HfWC (P3m1) was studied in PBEsol, where its C13 equals 144.6 GPa, its C33 equals 475.1 GPa, its C44 equals 105.7 GPa, its Voigt-Reuss-Hill Poisson ratio ν_VRH equals 0.300, its vL (polycrystal) equals 5.202 km s⁻¹ and its polycrystalline shear wave velocity equals 2.781 km s⁻¹.
Within PBEsol, Ti2AgCu (P4mm) is found to have a C13 of 118.2 GPa, a C33 of 181.9 GPa and a C44 of 92.55 GPa.
WAlBi (I4mm) was studied in PBE, where its C13 equals 76.15 GPa, its C33 equals 162.0 GPa, its C44 equals 99.87 GPa, its Voigt-Reuss-Hill Poisson ratio ν_VRH equals 0.219, its vL (polycrystal) equals 4.358 km s⁻¹ and its polycrystalline shear wave velocity equals 2.614 km s⁻¹.